Simulation summary

r2SCAN+rVV10 gives α-PbO2-type TiO2 with 2 Mg for Ti and 2 O vacancies in 8 formula units (lowest arrangement found, stress-free, space group P1) (remark: not checked against measurements; the α-PbO2-type cell is probably only metastable; the α-PbO2-type cell is partly reconstructed; the α-PbO2-type cell's phonons weren't tested) an average bond length d_av of Mg of 2.037 angstrom, a CN_eff(Mg) of 4.9, an average bond length d_av of Ti of 1.919 angstrom and a CN_eff(Ti) of 5.2.